formula, space group, system, functional, result
Sb₂Sc₂SeTe₅, Cm, -, PBEsol, a-axis length 14.53 Å; unit-cell parameter b 3.987 Å; unit cell dimension c 9.332 Å; density 6.453 g/cm^3; ⟨d_NN⟩ 2.867 Å; β (conventional cell) 91.27 degrees
LaO₈Si₂Ta, I-4m2, -, PBE, a-axis length 6.932 Å; unit cell dimension c 6.031 Å
PtNiCuAl3, R3m, "Pb substituting for Pt, 14.3% Pb", r2SCAN, a-axis length 4.069 Å; unit cell dimension c 20.23 Å; ⟨d⟩ from the doped site to its 8 NNs 2.730 Å; change in cell volume per atom 2.091 %
CdMgO₆Sn₂, R3, "N_O defect (4-fold site), dopant: N, 8.33%", PBEsol, a-axis length 5.422 Å; unit cell dimension c 14.50 Å; ⟨d⟩ from the doped site to its 4 NNs 2.183 Å; change in cell volume per atom 1.047 %